crystal; space group; theory; result
K2TlRhCl8; P2/m; HSE; "calculated smallest valence-to-conduction band separation at the same k-point 2.48 eV; calculated band gap including spin-orbit coupling 2.38 eV; calculated Eg^dir (with SOC) 2.49 eV"
C15H14F3N3O3; P-1, triclinic; r2SCAN+rVV10; calculated smallest valence-to-conduction band separation at the same k-point 2.84 eV
Tl3Fe2S4; Pnma; HSE; "calculated smallest valence-to-conduction band separation at the same k-point 2.11 eV; calculated band gap including spin-orbit coupling 1.89 eV"
Ni(NO3)2 (nickel(II) nitrate); Pa-3, cubic; HSE; calculated smallest valence-to-conduction band separation at the same k-point 5.31 eV
C12H8CuN2O4; C2/c; HSE; calculated smallest valence-to-conduction band separation at the same k-point 4.03 eV
KCo3Fe(PO4)3; Pnnm; r2SCAN+U; calculated smallest valence-to-conduction band separation at the same k-point 2.33 eV
LiFeN; Pnma; HSE; calculated smallest valence-to-conduction band separation at the same k-point 0.82 eV
Gd2ZnPo2O6(SO4)2; P-1, triclinic; HSE; "calculated smallest valence-to-conduction band separation at the same k-point 5.65 eV; calculated band gap including spin-orbit coupling 4.91 eV"
Cr2Se3S; P3m1, trigonal; HSE; calculated smallest valence-to-conduction band separation at the same k-point 0.55 eV
UI2Cl; Cmcm, orthorhombic; HSE; calculated smallest valence-to-conduction band separation at the same k-point 1.73 eV
SiH3F (fluorosilane); P21/c, monoclinic; HSE; "calculated smallest valence-to-conduction band separation at the same k-point 7.39 eV; calculated band gap including spin-orbit coupling 7.23 eV"
KBa2CrCl8; P-1, triclinic; HSE; calculated smallest valence-to-conduction band separation at the same k-point 3.59 eV